Relaxed structures from a DFT study of the reaction Ti(C6H6)2* → Ti(C6H6)* + C6H6* on Si-terminated C54-TiSi2(111) precovered with 8.8 Cl per nm²

They can include metastable forms and reference structures, such as a clean host or a free molecule. Learned potentials proposed many of the starting structures, and made any amorphous part.

A slab (Cl16Si64Ti32), relaxed in rev-vdW-DF2 with the first 40 atoms held:
112
Lattice="13.9682 0 0 -5.9337 13.0041 0 0 0 27.5" pbc="T T F"
Si 10.981 0.555 6
Si 1.509 2.181 6
Si 6.006 3.806 6
Si 10.502 5.432 6
Si 1.03 7.057 6
Si 5.526 8.683 6
Si -3.946 10.308 6
Si 0.551 11.934 6
Si 8.08 1.548 6.934
Si -1.392 3.174 6.934
Si 3.104 4.799 6.934
Si 7.601 6.425 6.934
Si -1.871 8.05 6.934
Si 2.625 9.676 6.934
Si 7.122 11.301 6.934
Si -2.35 12.927 6.934
Ti 13.449 0.798 7.256
Ti 3.977 2.423 7.256
Ti 8.473 4.049 7.256
Ti -0.999 5.674 7.256
Ti 3.498 7.3 7.256
Ti 7.994 8.925 7.256
Ti -1.478 10.551 7.256
Ti 3.019 12.176 7.256
Ti 6.051 0.165 8.19
Ti 10.548 1.791 8.19
Ti 1.076 3.416 8.19
Ti 5.572 5.042 8.19
Ti 10.068 6.667 8.19
Ti 0.597 8.293 8.19
Ti 5.093 9.918 8.19
Ti -4.379 11.544 8.19
Si 1.948 1.04 8.512
Si 6.445 2.666 8.512
Si 10.941 4.291 8.512
Si 1.469 5.917 8.512
Si 5.965 7.542 8.512
Si -3.506 9.168 8.512
Si 0.99 10.793 8.512
Si 5.486 12.419 8.512
Si 3.549 3.693 9.422
Si -1.451 6.96 9.412
Si 7.551 10.221 9.43
Si -1.917 11.813 9.423
Si 8.501 0.454 9.463
Si 12.992 2.068 9.456
Si 7.984 5.354 9.474
Si 3.023 8.601 9.457
Si 4.306 1.268 9.675
Si 8.822 2.955 9.736
Si -0.62 4.504 9.66
Si 3.842 6.21 9.73
Si 8.344 7.833 9.715
Si -1.092 9.457 9.735
Si 3.397 11.056 9.702
Si 7.873 12.693 9.7
Si 10.422 5.475 10.518
Si -4.018 10.376 10.511
Si 10.873 0.649 10.589
Si 5.909 3.925 10.582
Si 0.949 7.128 10.603
Si 5.505 8.762 10.562
Si 1.438 2.247 10.721
Si 0.534 11.98 10.751
Ti 6.737 1.543 11.035
Ti 1.857 4.78 10.966
Ti -3.139 7.976 11.042
Ti -3.615 12.841 11.046
Ti 5.899 11.265 11.085
Ti 11.374 3.134 11.228
Ti 6.37 6.376 11.249
Ti 1.38 9.555 11.25
Ti -1.172 5.716 11.72
Ti 3.841 2.473 11.836
Ti 13.307 0.909 11.887
Ti 2.953 12.239 11.889
Ti 8.366 4.121 12.025
Ti 3.333 7.318 12.046
Ti 7.924 8.997 11.975
Ti -1.501 10.55 11.996
Si 4.753 0.113 12.121
Si 3.896 9.912 12.115
Si 9.087 1.691 12.214
Si 4.154 4.919 12.227
Si 8.923 6.67 12.221
Si -0.775 8.103 12.245
Si 8.189 11.6 12.242
Si -0.02 3.523 12.259
Si -3.866 10.444 12.85
Si 10.694 5.286 13.095
Si 5.612 8.621 13.14
Si 5.938 2.916 13.167
Si 0.823 5.772 13.174
Si 5.091 12.644 13.195
Cl 11.719 1.91 13.473
Cl 1.764 8.456 13.536
Cl 6.769 5.143 13.568
Si -0.124 11.662 13.814
Si 0.716 1.713 13.852
Cl 2.81 2.147 14.135
Cl 8.94 2.782 14.185
Cl 3.911 6.009 14.182
Cl 8.59 7.875 14.18
Cl -1.397 8.839 14.241
Cl 1.922 12.184 14.22
Cl 5.922 2.447 15.204
Cl 10.931 5.294 15.185
Cl 0.888 5.52 15.235
Cl 5.521 8.7 15.244
Cl 5.433 12.214 15.203
Cl -0.908 11.935 15.719
Cl 0.143 1.84 15.839
